Nd3RuO7 (Amm2, orthorhombic); DFT (r2SCAN); stiffness coefficient c11: 257 GPa; stiffness coefficient c12: 125 GPa; stiffness coefficient c13: 65.7 GPa; stiffness coefficient c22: 282 GPa; stiffness coefficient c23: 103 GPa; stiffness coefficient c33: 104 GPa
V8CN2 (C2/m); DFT (r2SCAN); stiffness coefficient c11: 434 GPa; stiffness coefficient c12: 148 GPa; stiffness coefficient c13: 151 GPa; stiffness coefficient c22: 461 GPa; stiffness coefficient c23: 180 GPa; stiffness coefficient c33: 373 GPa
IrTe2S6 (C2/m, monoclinic); r2SCAN+rVV10; stiffness coefficient c46: -0.1 GPa
LiB5O7(OH)2 (P21/c, monoclinic); DFT (r2SCAN); stiffness coefficient c11: 48.6 GPa; stiffness coefficient c12: 27.5 GPa; stiffness coefficient c13: 36.7 GPa; stiffness coefficient c22: 39.3 GPa; stiffness coefficient c23: 5.6 GPa; stiffness coefficient c33: 87.1 GPa
Sr2IrCuAl4 (Amm2, orthorhombic); DFT (r2SCAN); stiffness coefficient c11: 123 GPa; stiffness coefficient c12: 44.6 GPa; stiffness coefficient c13: 31.2 GPa; stiffness coefficient c22: 143 GPa; stiffness coefficient c23: 23.1 GPa; stiffness coefficient c33: 84.6 GPa
Ti4AlGe7 (I-4m2, tetragonal); DFT (r2SCAN); stiffness coefficient c11: 246 GPa; stiffness coefficient c12: 91.2 GPa; stiffness coefficient c13: 54.5 GPa; stiffness coefficient c33: 195 GPa; stiffness coefficient c44: 84.1 GPa; stiffness coefficient c66: 117 GPa
PdPtAl2 (P21, monoclinic); DFT (r2SCAN); stiffness coefficient c46: 2.5 GPa
LaNi2PtB (Imma, orthorhombic); DFT (r2SCAN); stiffness coefficient c11: 235 GPa; stiffness coefficient c12: 89.0 GPa; stiffness coefficient c13: 118 GPa; stiffness coefficient c22: 182 GPa; stiffness coefficient c23: 108 GPa; stiffness coefficient c33: 217 GPa